{"compound": "Ga3B3N4Sb2", "space_group": "P3m1", "method": "rev-vdW-DF2", "density [g/cm³]": 5.048, "average nearest-neighbor distance ⟨d_NN⟩ [angstrom]": 1.960, "unit cell dimension a [angstrom]": 2.933, "c lattice constant [angstrom]": 23.90, "mean first-shell distance at the Sb site [angstrom]": 3.127}
{"compound": "orthorhombic ZrGe₂SiO₈", "space_group": "Pmmm", "method": "DFT-PBE", "density [g/cm³]": 5.270, "average nearest-neighbor distance ⟨d_NN⟩ [angstrom]": 1.896, "unit cell dimension a [angstrom]": 2.937, "unit-cell parameter b [angstrom]": 6.486, "c lattice constant [angstrom]": 6.492, "mean distance between the zirconium site and the 6 closest atoms [angstrom]": 2.034}
{"compound": "CaCuOTe", "space_group": "Pmmm", "method": "DFT-PBE", "density [g/cm³]": 4.433, "average nearest-neighbor distance ⟨d_NN⟩ [angstrom]": 2.396, "unit cell dimension a [angstrom]": 3.985, "unit-cell parameter b [angstrom]": 4.450, "c lattice constant [angstrom]": 5.222, "mean distance between the tellurium site and the 2 closest atoms [angstrom]": 2.611}
{"compound": "CsCl-type AgI", "space_group": "Pm-3m", "method": "PBE+D3(BJ)", "density [g/cm³]": 7.268, "average nearest-neighbor distance ⟨d_NN⟩ [angstrom]": 3.266, "unit cell dimension a [angstrom]": 3.771, "shortest interatomic distance involving Ag [angstrom]": 3.266, "experiment": "AgI (cubic): density 5.67 g/cm³"}
{"compound": "ZrTaMoSi6", "space_group": "P2", "method": "DFT-r2SCAN", "density [g/cm³]": 6.733, "average nearest-neighbor distance ⟨d_NN⟩ [angstrom]": 2.561, "unit cell dimension a [angstrom]": 4.781, "unit-cell parameter b [angstrom]": 6.593, "c lattice constant [angstrom]": 4.813, "cell angle beta (conventional cell) [°]": 119.3}
{"compound": "trigonal CoRuNiSi₆", "space_group": "P3m1", "method": "DFT-r2SCAN", "density [g/cm³]": 5.335, "average nearest-neighbor distance ⟨d_NN⟩ [angstrom]": 2.314, "unit cell dimension a [angstrom]": 3.819, "c lattice constant [angstrom]": 9.541, "mean distance between the ruthenium site and the 8 closest atoms [angstrom]": 2.422}
{"compound": "tetragonal La₃Sc₃Hg₂C₂", "space_group": "P4̄m2", "method": "DFT-PBEsol", "density [g/cm³]": 7.341, "average nearest-neighbor distance ⟨d_NN⟩ [angstrom]": 2.528, "unit cell dimension a [angstrom]": 4.750, "c lattice constant [angstrom]": 9.794, "mean distance between the mercury site and the 12 closest atoms [angstrom]": 3.397}
{"compound": "trigonal Sc₂InN₃", "space_group": "P3̄m1", "method": "DFT-PBEsol", "density [g/cm³]": 5.860, "average nearest-neighbor distance ⟨d_NN⟩ [angstrom]": 2.250, "unit cell dimension a [angstrom]": 3.222, "c lattice constant [angstrom]": 7.779, "mean distance between the indium site and the 6 closest atoms [angstrom]": 2.310}
{"compound": "orthorhombic ordered Mg₀.₂₅Zn₀.₇₅Cl₂", "space_group": "Immm", "method": "DFT-r2SCAN", "density [g/cm³]": 3.288, "average nearest-neighbor distance ⟨d_NN⟩ [angstrom]": 2.418, "unit cell dimension a [angstrom]": 7.196, "unit-cell parameter b [angstrom]": 8.404, "c lattice constant [angstrom]": 8.419, "mean distance between the chlorine site and the 3 closest atoms [angstrom]": 2.477}
{"compound": "hexagonal ThIrPb", "space_group": "P6̄2m", "method": "DFT-r2SCAN", "density [g/cm³]": 14.84, "average nearest-neighbor distance ⟨d_NN⟩ [angstrom]": 2.953, "unit cell dimension a [angstrom]": 7.696, "c lattice constant [angstrom]": 4.134, "mean distance between the iridium site and the 9 closest atoms [angstrom]": 3.015}
{"compound": "cubic KMo₂S₆", "space_group": "Fd3̄m", "method": "DFT-PBE", "density [g/cm³]": 2.814, "average nearest-neighbor distance ⟨d_NN⟩ [angstrom]": 2.541, "unit cell dimension a [angstrom]": 12.60, "mean distance between the molybdenum site and the 6 closest atoms [angstrom]": 2.369}
{"compound": "trigonal ordered Ga₀.₅Al₀.₅P", "space_group": "P3m1", "method": "DFT-PBE", "density [g/cm³]": 3.156, "average nearest-neighbor distance ⟨d_NN⟩ [angstrom]": 2.382, "unit cell dimension a [angstrom]": 3.884, "c lattice constant [angstrom]": 12.78, "mean distance between the phosphorus site and the 4 closest atoms [angstrom]": 2.384}
{"compound": "trigonal VNBr", "space_group": "P3̄m1", "method": "PBE+D3(BJ)", "density [g/cm³]": 5.194, "average nearest-neighbor distance ⟨d_NN⟩ [angstrom]": 2.213, "unit cell dimension a [angstrom]": 3.078, "c lattice constant [angstrom]": 22.57, "mean first-shell distance at the V site [angstrom]": 2.138}
{"compound": "Zr2TiSnS8", "space_group": "C2/c", "method": "DFT-PBE", "density [g/cm³]": 3.601, "average nearest-neighbor distance ⟨d_NN⟩ [angstrom]": 2.506, "unit cell dimension a [angstrom]": 12.81, "unit-cell parameter b [angstrom]": 7.474, "c lattice constant [angstrom]": 12.41, "cell angle beta (conventional cell) [°]": 109.9}
{"compound": "trigonal CoAlNi", "space_group": "P3m1", "method": "DFT-PBEsol", "density [g/cm³]": 7.020, "average nearest-neighbor distance ⟨d_NN⟩ [angstrom]": 2.458, "unit cell dimension a [angstrom]": 2.600, "c lattice constant [angstrom]": 5.844, "mean distance between the aluminum site and the 12 closest atoms [angstrom]": 2.529}
{"compound": "monoclinic Y₅InN₆", "space_group": "C2/m", "method": "DFT-PBEsol", "density [g/cm³]": 6.342, "average nearest-neighbor distance ⟨d_NN⟩ [angstrom]": 2.397, "unit cell dimension a [angstrom]": 11.27, "unit-cell parameter b [angstrom]": 3.421, "c lattice constant [angstrom]": 9.674, "cell angle beta (conventional cell) [°]": 115.4}